Simulation summary

Hf6C5O (C2/m) by r2SCAN meta-GGA => bulk modulus B_0 242 GPa